DFT results

1. ordered Cs0.75K0.25Cl in Pm-3m: r2SCAN (remark: doubtful: it includes the strain energy of another functional's geometry) energy of mixing from KCl and CsCl in the Fm-3m structure 30.42 meV/atom